Computed values

Compound, Space group, Case, Theory, DOS near EF (about ±0.4 eV) [states/eV per atom]
rhombohedral Mg₄NiRh₃, R3̄m, "Zn dopant on a Mg site (ZnMg) (next to 3 Ni and 5 Rh), 1 in 16", rev-vdW-DF2, 0.675
monoclinic AuIr₂Zn₃, C2/m, -, PBEsol, 0.237
V7PbAl4C4, Cm, far pair, rev-vdW-DF2, 0.616
rhombohedral Cu₃S₈Ti₃, R3̄m, -, N12, 0.397